[r²SCAN] TiN (titanium nitride) [Fm-3m, No. 225], silicon on a nitrogen site at a coherent twin boundary on (111) passing through the cation plane: Bader charge on Si at the site closest to the fault plane = -1.08 e, nearest-neighbor distance of Si on the site nearest the fault plane = 2.265 Å, Bader charge of Si far from the fault = -1.19 e, nearest-neighbor distance of Si far from the fault = 2.281 Å, V_rel (far from the fault) = 12.3 Å3